Computed values

* Al3InSb2As2 in Cm, +0.8% (010) biaxial strain: HSE06 computed band gap 0.54 eV
* Ag2MgGeSe4 in I-42m: LDA (remark: without LO-TO splitting) highest zone-center phonon 288 cm-1
* W5AlTa4 in P4/mmm, -0.5% (001) biaxial strain: SevenNet-0 (machine-learned potential) volume 16.8 Å³/atom
* Zr3HfC in Pm-3m: LDA (remark: doubtful: it includes the strain energy of another functional's geometry) formation energy -0.23 eV/atom